When the band of the rock of CH3 bonded to C (mixed with the Hf-N stretch of N bonded to two C and Hf; the 4th highest in wavenumber of 4 such; one mode per cell) at the reacting site after the step O-H* + Hf(NEtMe)4 → O-Hf(NEtMe)3* + HNEtMe on amorphous SiO2 with a surface OH density of 4.1 nm⁻² (cell area 1.5 nm²) is calculated with r2SCAN+rVV10 (remark: one small patch, and a learned potential made the glass; the product may have lower forms), the share of the named motion in the band is 44 %.
We ran r2SCAN+rVV10 on the band of the Si-Si stretch of SiH2 bonded to two Si (mixed with the motion of the slab's own bonds; the lower in wavenumber of 2 such; one mode per cell) at the reacting site before the step SiH2* → Si* + H2(g) (bridging the two atoms of one dimer (Si and Si)) on otherwise clean Si(001)-(2×1) surface (cell area 2.4 nm²) (remark: less sure, as it couples to atoms that were held) and found that its share of the named motion in the band is 66 %.